| crystal | space group | case | functional | result |
|---|---|---|---|---|
| LiAg2Ge | Fm-3m, no. 225 | - | GGA-PBEsol | electronic DOS in a window of about ±0.2 eV centered on the Fermi energy 0.243 states/eV per atom; average Fermi velocity 10.37 10⁵ m/s; shear modulus (VRH average) 27.27 GPa; Hill Young's modulus EH 73.57 GPa; C11 92.99 GPa; C12 75.41 GPa |
| SnCdS2 | R-3m, no. 166 | - | LDA | V/N 21.4 A^3/atom |
| InAl2PAs2 | I-4m2, no. 119 | at 0.5 gigapascals | r²SCAN | V/N 23.6 A^3/atom |
| Cs4AgInH8 | Cmmm | - | PET-OMAD-S (machine-learned potential) | V/N 24.4 A^3/atom |
| Cs4NaLiSb2Cl12 | I4/mmm, no. 139 | uniaxially strained by -1% along [001] | HSE06@PBE | calculated lowest direct bandgap 1.813 eV |
| Y2Sc5AlN8 | C222 | - | SCAN | formation enthalpy -1.94 eV/atom |
| CaOs4Sb12 skutterudite | - | - | GGA-PBE | V/N 24.7 A^3/atom |
| Si5CGe4 | R3m, no. 160 | - | r²SCAN | V/N 19.1 A^3/atom |
| GeF2 | Pnma, no. 62 | +3% isotropic strain within the (010) plane | LDA | strain energy per atom 3.211 meV/atom; mean in-plane normal stress in the tension-positive convention 1.141 GPa |
| HfRh3 | Pm-3m | - | r²SCAN | lowest zone-center optical phonon frequency (negative if imaginary) 132.3 cm-1 |
| Nb2CS2 | - | isolated sheet, +2% uniaxial strain along the shortest lattice vector | LDA | work function φ 5.77 eV |
| TiN | P63/mmc | on the lattice of ZrN | GGA-PBEsol | nearest-neighbor distance averaged over all atoms 2.278 angstrom; average distance from the Ti site to its 6 nearest neighbors 2.278 angstrom |
| ordered In0.5Al0.5N | Pmn21, no. 31 | - | GGA-PBEsol | V/N 12.7 A^3/atom |
| ordered Sn0.2Ge0.2Si0.6 | R3m, no. 160 | +1% isotropic strain within the (0001) plane | GFN1-xTB (tight binding) | V/N 24.7 A^3/atom |
| ordered In0.4Ga0.6N | R3m, no. 160 | +2% isotropic strain within the (0001) plane | GFN1-xTB (tight binding) | V/N 14.9 A^3/atom |
| ilmenite CoTiO3 | - | +3% isotropic strain within the (10-10) plane | r²SCAN | magnetic moment 0.60 μ_B/atom |